{"compound": "Sc6BeBr10", "space_group": "P-1, #2", "method": "r²SCAN+rVV10", "net magnetic moment μ [μB/atom]": 0.00}
{"compound": "ScPd2Cu", "space_group": "Fm-3m", "method": "DFT (r2SCAN)", "ε1 at 633 nm": 3.1, "dielectric loss factor ε″ at 633 nm wavelength": 12}